Calculated properties

We ran RPBE on rescaled rev-vdW-DF2 geometries on outward diffusion of H at the TiN(100) surface (1.4 H atoms/nm², from its most stable site 2.15 to 4.3 Å deep to that up to 2.15 Å deep) (remark: not checked against measurements) and found that its ZPE-uncorrected overall barrier is 0.63 eV.

When the etch step *AlF + *O + HF(g) + HF(g) → *AlF-F + *O-H + HF(g) (HF splitting its H-F bond over AlF and O, with a second HF as the proton's relay) on amorphous Al2O3 with a surface F coverage of 7.2 nm⁻² (one Al at the site, coordinated before reaction to one F (1.78 Å) and four O (1.80, 1.88, 1.88, 1.88 Å), cell area 1.11 nm²) is calculated with rev-vdW-DF2//r2SCAN+rVV10 (remark: not checked against measurements; a better way to the gas may need less; a higher saddle may lie on the way; a lower path may exist; one patch of a glass that a learned potential made; one site of one small amorphous model; the surface is metastable, as it has a lower form), the effective barrier (largest energy rise from an earlier to a later state along the pathway, including desorption) is 0.98 eV.

We ran RPBE on rescaled rev-vdW-DF2 geometries on outward diffusion of O at the Si/Ti-terminated Ti5Si3(0001) surface (the most weakly bound atom of an adsorbed layer of 4.2 O atoms/nm² (2 per cell), with the others left on the surface, from its most stable site 2.15 to 4.3 Å deep to that up to 2.15 Å deep) (remark: not checked against measurements; run without spin, though it may be magnetic) and found that its ZPE-uncorrected overall barrier is 2.71 eV.

We ran rev-vdW-DF2//r2SCAN+rVV10 on the reaction O-H* + BBr3 → O-BBr2* + HBr (first ligand exchange) on hydroxylated monoclinic HfO2(-111), with 2.3 terminal OH and 2.3 bridging OH per nm² (A_cell = 1.31 nm²) (remark: r2SCAN+rVV10 missed its lab check on barriers; a higher saddle may lie on the way; a lower path may exist; the path ends above the lowest product, and the step's own rise may be far lower; the products lie above the transition state; the saddle covers only a later part of the step) and found that its effective barrier with desorption included (largest climb from any state to a later one along the reaction path) is 1.53 eV.